{"formula": "C13H14CuN2O6", "sg": "No. 2", "xc": "r2SCAN+rVV10", "electron effective mass m_n* (density of states) [m₀]": 9.9, "effective conduction band density of states (300 K) [cm^-3]": 7.8e+20, "separation between the lowest conduction band and the next one of the same spin [eV]": 0.03, "density of states effective mass of holes [m₀]": 16, "effective density of states at the valence band edge at 300 K [cm^-3]": 1.7e+21, "energy separation to the next valence band of the same spin [eV]": 0.15}
{"formula": "BaLa2WO7", "sg": "P21/c", "xc": "r2SCAN shifted to the HSE06 gap", "photon energy at which the direct absorption coefficient reaches 1 μm⁻¹ [eV]": 4.61, "theoretical absorption onset energy minus bandgap [eV]": 0.17, "photon energy at which the direct absorption coefficient reaches 10 μm⁻¹ [eV]": 4.87, "α_direct at λ = 589 nm [per μm]": 0.00, "ideal solar conversion efficiency of a 0.5 micron thick PV cell without phonon-assisted absorption [%]": 0.0}